Calculated properties

MgNiTh2N4 (Pmm2) by r2SCAN+SOC -> mean atomic volume 15.0 Å3/atom
Hg₂ZnSe₂Te (I4̄m2) by Stillinger-Weber (force field) -> mean atomic volume 27.8 Å3/atom
PbSi7C2Ge6 (Imm2) by SG4 -> mean atomic volume 18.1 Å3/atom
ScAgZnAl (F-43m) by LDA -> mean atomic volume 16.0 Å3/atom